DFT results

## NaFeAlH6 (space group P312)
r²SCAN results
energy to give off H2: 0.28 eV per molecule
mass that the first step gives off as H2: 3.60 %